We ran r²SCAN+rVV10 on a (11$\bar{2}$0)-oriented surface of LuFrSe$_{2}$ [R$\bar{3}$m] (4.1 Å film) and found that its surface energy per unit area is 0.4 J m-2.

We ran MACE-MPA-0 (machine-learned potential) on a (100)-oriented surface of ordered Mg$_{0.4}$Cd$_{0.2}$Zn$_{0.4}$Se [Imm2] (4.1 Å film) and found that its surface energy per unit area is 0.3 J m-2.

When a (110)-oriented surface of ScLa$_{4}$Mg$_{3}$ [P4/mmm] (11.0 Å film) is calculated with DFT (PBEsol), the surface energy per unit area is 0.9 J m-2.

We ran AM05 on a (100)-oriented surface of ZrYAs [P4/nmm] (10.2 Å film) (remark: doubtful: it includes the strain energy of another functional's geometry) and found that its surface energy per unit area is 1.6 J m-2.

When a (110)-oriented surface of PtMgAs [F$\bar{4}$3m] (10.7 Å film) is calculated with DFT (PBEsol), the surface energy per unit area is 1.0 J m-2.

We ran r²SCAN+SOC on a (110)-oriented surface of AuTiZr$_{2}$ [P4/mmm] (4.4 Å film) (remark: doubtful: it includes the strain energy of another functional's geometry) and found that its surface energy per unit area is 1.6 J m-2.

We ran hybrid DFT (HSE06) on a (111)-oriented surface of L12 Rh$_{3}$Ti (6.6 Å film) (remark: doubtful: it includes the strain energy of another functional's geometry) and found that its surface energy per unit area is 2.4 J m-2.

When the (001) surface of Ti3Ni [Cmcm] (4.1 Å film) is calculated with DFT (LDA) (remark: doubtful: it includes the strain energy of another functional's geometry), the surface energy per unit area is 2.1 J m-2.

We ran DFT (PBEsol) on a (11$\bar{2}$0)-oriented surface of Mn$_{2}$CaSb$_{2}$ [P$\bar{3}$m1] (6.3 Å film) (remark: not the ground state) and found that its surface energy per unit area is 0.7 J m-2.

When a (110)-oriented surface of Pd$_{2}$Cr$_{3}$ [I4/mmm] (5.9 Å film) is calculated with DFT (r2SCAN) (remark: doubtful), the surface energy per unit area is 1.1 J m-2.

We ran vdW-DF-C09 on the (110) surface of LaY2Cu [P4/mmm] (4.9 Å film) (remark: doubtful: it includes the strain energy of another functional's geometry) and found that its surface energy per unit area is 1.2 J m-2.

When a (010)-oriented surface of Cd$_{2}$BaK$_{2}$Te$_{4}$ [C2/m] (4.6 Å film) is calculated with hybrid DFT (HSE06) (remark: doubtful: it includes the strain energy of another functional's geometry), the surface energy per unit area is 0.2 J m-2.

When a (100)-oriented surface of Sc$_{4}$CS$_{3}$ [I4/mmm] (12.6 Å film) is calculated with r²SCAN+D3(BJ) (remark: doubtful: it includes the strain energy of another functional's geometry), the surface energy per unit area is 1.0 J m-2.

We ran r²SCAN+SOC on the (100) surface of SrCuGa2Al [I-4m2] (4.2 Å film) and found that its surface energy per unit area is 1.0 J m-2.

We ran MEAM (force field) on a (110)-oriented surface of CoFe$_{3}$Mn [Imm2] (7.9 Å film) and found that its surface energy per unit area is 1.9 J m-2.

We ran DFT (r2SCAN) on a (10$\bar{1}$0)-oriented surface of In$_{3}$NiRh$_{2}$Mg$_{3}$ [P$\bar{6}$2m] (19.6 Å film) and found that its surface energy per unit area is 1.3 J m-2.

We ran DFT (PBEsol) on the (100) surface of UO3 [P212121] (5.2 Å film) and found that its surface energy per unit area is 0.5 J m-2.

When a (100)-oriented surface of GaZn$_{8}$Ag$_{2}$ [C2/m] (13.4 Å film) is calculated with r²SCAN+D3(BJ)-ATM, the surface energy per unit area is 1.3 J m-2.

When a (010)-oriented surface of Cd$_{3}$Se$_{2}$Te [Fdd2] (6.6 Å film) is calculated with PET-OMat-S+D3(BJ) (machine-learned potential), the surface energy per unit area is 0.4 J m-2.

We ran PET-OMat-S (machine-learned potential) on a (010)-oriented surface of SnNi$_{2}$Ce$_{2}$ [Immm] (11.5 Å film) and found that its surface energy per unit area is 1.0 J m-2.

We ran DFT (LDA) on a (100)-oriented surface of Pt$_{2}$FeTi [I4/mmm] (7.7 Å film) (remark: doubtful: it includes the strain energy of another functional's geometry) and found that its surface energy per unit area is 2.9 J m-2.

We ran DFT (PBEsol) on a (100)-oriented surface of V$_{8}$N [P4$_{2}$/mnm] (12.9 Å film) and found that its surface energy per unit area is 3.0 J m-2.

We ran PET-OMat-S (machine-learned potential) on a (001)-oriented surface of Ni$_{2}$PdB [Cmcm] (13.3 Å film) and found that its surface energy per unit area is 1.9 J m-2.

When a (10$\bar{1}$0)-oriented surface of CuCoRu [P$\bar{3}$m1] (6.7 Å film) is calculated with DFT (PBEsol), the surface energy per unit area is 2.6 J m-2.